r2SCAN+rVV10 gives Si$_{0.5}$Ge$_{0.5}$(100)-2×1 with one H per dimer atom, post-replacement of 4.9 H/nm² with Br (1.23 nm² slab cell) (remark: from a provisional projection; one random arrangement of the alloy) a mean ICOHP of the intact back bonds to Ge, Si before the modification (surface Ge bonded to 1 Br of the added atoms) of -5.14 eV and a mean ICOHP of the intact back bonds to Ge, Si after the modification (surface Ge bonded to 1 Br of the added atoms) of -5.02 eV.